Calculated properties

CKN (Cc) (at 0.5 GPa) was studied in PET-OMAD-S (machine-learned potential) (remark: doubtful: it relaxed to a cell whose proportions differ from the given one's by over 8%), where its Hill shear modulus equals 4.37 GPa, its isotropic Young's modulus in the Voigt–Reuss–Hill (VRH) scheme equals 12.04 GPa, its Hill-averaged Poisson ratio equals 0.378, its longitudinal wave speed c_L in a polycrystal equals 3.672 km/s, its polycrystalline transverse sound velocity equals 1.625 km/s and its Debye temperature (elastic) equals 195.5 K. Experimentally, CKN (NaCl type, Fm-3m) at ambient pressure has a Debye temperature of 123 K (from elastic constants).